Computed values

According to r2SCAN+U, Fe3O2(BO3) [Pbam] has an electron occupation of the 3d subshell per iron atom of 6.0, an iron 3d band centre (filled states only, valence band top at zero) of -4.49 eV, an electron occupation of the 2p subshell per boron atom of 1.0, a boron 2p band centre (filled states only, valence band top at zero) of -6.35 eV, an electron occupation of the 2p subshell per oxygen atom of 5.1 and an oxygen 2p band centre (filled states only, valence band top at zero) of -4.59 eV.
According to DFT (r2SCAN), NiAs-type FeN has a D(EF) of 0.26 per eV per atom.